| Compound | System | Theory | Remark | Result |
|---|---|---|---|---|
| hydroxylated (101) face of α-cristobalite SiO2 with 4.9 OH nm⁻² present as single silanols | band of the Si-O stretch of OH bonded to Si (mixed with the motion of the slab's own bonds; 2 modes per cell) at the reacting site after the step O-HfCl3* + tBuOH → O-HfCl2(OtBu)* + HCl (earlier: HfCl4 binds at O-H and loses Cl as HCl), lateral cell size 1.6 nm² | rev-vdW-DF2 | the product may have lower forms | bond length averaged over the stretching bonds 1.626 Å |
| otherwise H-covered Si(110) | band of the symmetric Ge-Cl stretch of Cl bonded to Ge (mixed with the Ge-Si stretch of Si bonded to Ge and three Si; motion of the slab's own bonds; one mode per cell) at the reacting site after the step GeCl4(g) → GeCl3* + Cl* (at two bonded surface atoms (bare Si and bare Si)), 1.3 nm² cell | PBEsol | the product may have lower forms | bond length averaged over the stretching bonds 2.164 Å |
| bare (0001) surface of α-Al2O3 | band of the antisymmetric Mo-F stretch of F bonded to Mo (one mode per cell) at the reacting site after the step MoF6 → MoF5* + F*, lateral cell size 1.4 nm² | r2SCAN+rVV10 | the product may have lower forms | bond length averaged over the stretching bonds 1.854 Å; longitudinal Cartesian force constant between the bonded atoms 21.0 eV/Å² |
| bare Ge(100), with buckled dimers (p(2×2)) | band of the C-C stretch of CH3 bonded to C (mixed with the N-C stretch of CH3 bonded to N; the 2nd highest in wavenumber of 3 such; 2 modes per cell) at the reacting site after the step Hf(NEtMe)4 → Hf(NEtMe)3* + NEtMe*, 1.3 nm² cell | rev-vdW-DF2 | the product may have lower forms | bond length averaged over the stretching bonds 1.527 Å |
| GaN(10-10), with one NH2 on each top Ga and one H on each top N | band of the free N-H stretch of hydrogen-bonded NH2 bonded to Ga (one mode per cell) at the reacting site after the step N-H* + HfCl4 → N-HfCl3* + HCl, 1.0 nm² cell | rev-vdW-DF2 | the product may have lower forms | bond length averaged over the stretching bonds 1.025 Å |
| bare (110)-oriented W | band of the antisymmetric Si-C stretch of CH3 bonded to Si and W (one mode per cell) at the reacting site after the step SiMe3(NMe2) → SiMe3* + NMe2*, lateral cell size 1.1 nm² | r2SCAN+rVV10 | the product may have lower forms | bond length averaged over the stretching bonds 1.917 Å; longitudinal Cartesian force constant between the bonded atoms 10.0 eV/Å² |
| saturated AlN(10-10) with one Al–OH bond per topmost Al and one N–H bond per topmost N | band of the O-H stretch of weakly hydrogen-bonded OH bonded to Al (3 modes per cell) at the reacting site before the step O-H* + SiMe3(NMe2) → O-SiMe3* + HNMe2, lateral cell size 0.9 nm² | r2SCAN+rVV10 | - | bond length averaged over the stretching bonds 0.965 Å; longitudinal Cartesian force constant between the bonded atoms 48.5 eV/Å²; hydrogen-bonded H···O separation 2.35 Å |
| β-Si3N4(0001) with NH2 and NH coverages of 6.0 and 6.0 nm⁻² | band of the Si-N stretch of NH2 bonded to Si (mixed with the motion of the slab's own bonds; the higher in wavenumber of 2 such; 2 modes per cell) at the reacting site after the step N-HfCl(NH2)2* + NH3 → N-Hf(NH2)3* + HCl (earlier: HfCl4 binds at N-H and loses Cl as HCl, then NH3 replaces the grafted group's Cl with NH2, releasing HCl (twice)), lateral cell size 1.5 nm² | rev-vdW-DF2 | the product may have lower forms | bond length averaged over the stretching bonds 1.734 Å |
| hydroxylated hexagonal La2O3(0001) at a coverage of 10.0 OH per nm² | band of the antisymmetric La-O stretch of O bonded to Hf and three La (mixed with the Hf-O stretch of OH bonded to Hf and two La; skeletal bend at La bonded to eight O; one mode per cell) at the reacting site before the step O-HfCl3* + H2O → O-HfCl2(OH)* + HCl (earlier: HfCl4 binds at O-H and loses Cl as HCl), lateral cell size 1.2 nm² | rev-vdW-DF2 | one of several forms of this termination | bond length averaged over the stretching bonds 2.488 Å |
| bare (111)-oriented Ir | band of the antisymmetric C-H stretch of CH3 bonded to N (the 3rd highest in wavenumber of 3 such; 3 modes per cell) at the reacting site after the step Hf(NMe2)4 → Hf(NMe2)3* + NMe2*, lateral cell size 1.0 nm² | r2SCAN+rVV10 | the product may have lower forms | bond length averaged over the stretching bonds 1.103 Å; longitudinal Cartesian force constant between the bonded atoms 27.0 eV/Å² |
| bare (110)-oriented Mo | band of the antisymmetric Mo-C stretch of C bonded to three Mo, O and W (the 2nd highest in wavenumber of 3 such; one mode per cell) at the reacting site after the step W(CO)6 → W(CO)5* + CO*, lateral cell size 1.1 nm² | r2SCAN+rVV10 | the product may have lower forms | bond length averaged over the stretching bonds 2.234 Å; longitudinal Cartesian force constant between the bonded atoms 4.5 eV/Å²; weight of the assigned motion in the band 40 % |
| bare monoclinic ZrO2 (-111) slab | band of the antisymmetric Si-C stretch of CH3 bonded to Si (mixed with the rock of CH3 bonded to Si; 2 modes per cell) at the reacting site after the step SiMe3(NMe2) → SiMe3* + NMe2*, lateral cell size 1.3 nm² | rev-vdW-DF2 | the product may have lower forms | bond length averaged over the stretching bonds 1.878 Å |
| bare (0001)-oriented Co | band of the symmetric Co-O stretch of O bonded to three Co and Mo (mixed with the Mo-O stretch of O bonded to three Co and Mo; one mode per cell) at the reacting site after the step MoOCl4 → MoOCl3* + Cl*, lateral cell size 0.8 nm² | rev-vdW-DF2 | the product may have lower forms | bond length averaged over the stretching bonds 2.158 Å |
| bare Ru(0001) | band of the C-H stretch of CH2 bonded to C and three Ru (the lower in wavenumber of 2 such; one mode per cell) at the reacting site after the step ZnEt* → Zn* + Et* (earlier: ZnEt2 dissociates at its bond to Et), 1.0 nm² cell | PBEsol | the product may have lower forms | bond length averaged over the stretching bonds 1.183 Å |
| 4H-SiC(0001), with one OH on each top Si atom | band of the Si-O stretch of O bonded to Hf and Si (one mode per cell) at the reacting site after the step O-H* + Hf(NMe2)4 → O-Hf(NMe2)3* + HNMe2, 1.0 nm² cell | rev-vdW-DF2 | an idealized termination; the product may have lower forms | bond length averaged over the stretching bonds 1.622 Å |
| hydroxylated (-111) surface of monoclinic HfO2 with 2.3 terminal OH/nm² and 2.3 bridging OH/nm² | band of the symmetric C-H stretch of CH2 bonded to two C (mixed with the symmetric C-H stretch of CH3 bonded to C; one mode per cell) at the reacting site after the step O-H* + Si(nPr)Cl3 → O-Si(nPr)Cl2* + HCl, lateral cell size 1.3 nm² | rev-vdW-DF2 | the product may have lower forms | bond length averaged over the stretching bonds 1.105 Å |
| amorphous Si2N2O surface terminated with 1.7 NH2, 3.4 OH and 3.4 NH groups per nm² | band of the Si-O stretch of OH bonded to Si (the higher in wavenumber of 2 such; 3 modes per cell), lateral cell size 1.2 nm² | PBEsol | one small patch, and a learned potential made the glass | bond length averaged over the stretching bonds 1.633 Å |
| OH-terminated amorphous InGaZnO4 (6.9 OH nm⁻²) | band of the Zn-O stretch of O bonded to two Ga and two Zn (mixed with the Zn-C stretch of CH2 bonded to C and Zn; one mode per cell) at the reacting site after the step O-H* + ZnEt2 → O-ZnEt* + C2H6, lateral cell size 1.2 nm² | PBEsol | one small patch, and a learned potential made the glass; the product may have lower forms | bond length averaged over the stretching bonds 1.922 Å |
| bare (111)-oriented Rh | band of the antisymmetric N-H stretch of NH2 bonded to N and Rh (one mode per cell) at the reacting site after the step N2H4 → NHNH2* + H* (N2H4 dissociates at a bond to H), lateral cell size 1.0 nm² | r2SCAN+rVV10 | the product may have lower forms | bond length averaged over the stretching bonds 1.020 Å; longitudinal Cartesian force constant between the bonded atoms 38.6 eV/Å² |